DFT results

Formula & System & Method & Remark & O 1s chemical shift in binding energy, referenced to the average of all O sites in the defect-free film [eV] \\
\hline
amorphous InGaZnO4 (cooled at 3 K/ps) & O atom (neighbours Ga at 1.83 Å (which has 5 O), Zn at 2.03 Å (4 O), In at 2.14 Å (6 O), In at 2.25 Å (5 O); 3.19 Å from the defect) at an O vacancy (charge 0; the missing O was bonded to 2 In and 1 Ga; nearest metals Ga at 1.6 Å, In at 1.8 Å, In at 2.4 Å, Ga at 3.3 Å and Zn at 3.4 Å) & LAK ΔSCF on r2SCAN geometries & not checked against measurements; a learned potential made the glass & -0.02 \\